Simulation summary

HfCp2Cl2 adsorbed on bare W(110), coverage 0.88 × 10¹⁴ cm⁻², molecular state by r2SCAN+rVV10 (remark: at best metastable, as a reacted form is lower in r2SCAN+rVV10) → shortest interfacial Hf-W bond, adsorbate Hf to substrate W 3.28 Å, shortest interfacial Cl-W bond, adsorbate Cl to substrate W 2.51 Å, largest Δd(Hf-Cl) on adsorption 0.282 Å, largest Δd(Hf-C) on adsorption 0.047 Å, largest Δd(C-H) on adsorption 0.019 Å